Simulation summary

Calculations on Be12Fe (I4/mmm) with HSE06 hybrid DFT yield a D(E) averaged from about 0.4 eV below to about 0.4 eV above EF of 0.123 states/eV per atom.

Calculations on Ag₄TeSe₅ (I4/m, no. 87) with HSE06 hybrid DFT yield a D(E) averaged from about 0.4 eV below to about 0.4 eV above EF of 0.422 states/eV per atom.

Calculations on AuRh₂Ba₅ (Fmmm, no. 69) with vdW-DF3-opt2 yield a D(E) averaged from about 0.4 eV below to about 0.4 eV above EF of 0.668 states/eV per atom.

With r2SCAN+SOC, we obtain for Bi substituting for Si (next to 5 Si, 4 Ta and 1 W) in TaWSi4 (C2/m) (1 in 24) a D(E) averaged from about 0.4 eV below to about 0.4 eV above EF of 0.231 states/eV per atom.

With rev-vdW-DF2, we obtain for Cl_{S} in SnTaSSe₃ (P3m1, no. 156) (1/4 substitution) (remark: doubtful: the average over energy may be far from the value at the Fermi level itself, and can even change the other way) a D(E) averaged from about 0.4 eV below to about 0.4 eV above EF of 0.351 states/eV per atom.

With GGA-PBEsol, we obtain for V_{Co} (q = 0) in Cu₄AgCo (P4mm, no. 99) (54-atom simulation cell) a D(E) averaged from about 0.4 eV below to about 0.4 eV above EF of 0.588 states/eV per atom, a spin polarization ratio near the Fermi energy of -46.23 %, a net magnetic moment of the simulation cell (spin only) of 12.19 μB and a highest spin moment of any atom of 1.578 μB.

Calculations on La2Au3Al4Ge (C222) with GGA-PBEsol yield a D(E) averaged from about 0.4 eV below to about 0.4 eV above EF of 0.408 states/eV per atom.

Calculations on Zn₂Ni₃Ba (P6/mmm, no. 191) with r2SCAN+rVV10 yield a D(E) averaged from about 0.4 eV below to about 0.4 eV above EF of 0.476 states/eV per atom.

With r2SCAN+D3(BJ)-ATM, we obtain for Al₈Ti₂₄C₁₅P (P3m1, no. 156) a D(E) averaged from about 0.4 eV below to about 0.4 eV above EF of 0.309 states/eV per atom.

With MS-PBEl, we obtain for Mo3Cr2N5 (P-6m2) a D(E) averaged from about 0.4 eV below to about 0.4 eV above EF of 0.697 states/eV per atom.

Calculations on Ta_{Al} (q = 0) (next to 8 Ru) in Al₂IrRu₃Ta₂ (P4mm, no. 99) (32-atom simulation cell) with r2SCAN meta-GGA yield a D(E) averaged from about 0.4 eV below to about 0.4 eV above EF of 0.583 states/eV per atom.

Calculations on PdFe3CuNi2 (P1) with GGA-PBEsol yield a D(E) averaged from about 0.4 eV below to about 0.4 eV above EF of 0.865 states/eV per atom, a spin polarization ratio near the Fermi energy of -51.42 %, a highest spin moment of any atom of 2.702 μB and a ΔH_mix relative to PdCu₄Ni₂ (P-1) and PdFe₄Ni₂ (P-1) of -1.356 meV per atom.

With vdW-DF3-opt1, we obtain for a neutral Mg vacancy in Mg2Sc3Ni3 (P63/mcm) (32-atom cell) a D(E) averaged from about 0.4 eV below to about 0.4 eV above EF of 0.797 states/eV per atom.

Calculations on Ga_{Zn} (next to 1 Ni, 7 Rh and 6 Zn) in Zn₃NiRh₂ (P-3m1, no. 164) (1/18 substitution) with HSE06 hybrid DFT yield a D(E) averaged from about 0.4 eV below to about 0.4 eV above EF of 0.263 states/eV per atom.

With MN12-L, we obtain for AlPtMg (Pnma, no. 62) a D(E) averaged from about 0.4 eV below to about 0.4 eV above EF of 0.340 states/eV per atom.

With SG4, we obtain for Ge_{Cu} (q = 0) (4-fold site) in PtCu₃La₂Ge₄ (P-4m2, no. 115) (30-atom simulation cell) a D(E) averaged from about 0.4 eV below to about 0.4 eV above EF of 0.370 states/eV per atom.